Crystal, System, Functional, Remark, Stable charge state q for E_F = E_V (Si) [e], Stable charge state with the Fermi level at the conduction band minimum of Si [e]
extra hydrogen atom in an interstitial position near the (001) Si/SiO2 boundary (atomistic model 2), "5.3 Å into the amorphous SiO2 from interface 1, bonded to 1 O at charge +1, bonded to 1 Si at charge -1", HISS, one site in one model; shallow levels aren't counted; its depth differs with its charge, 1, -1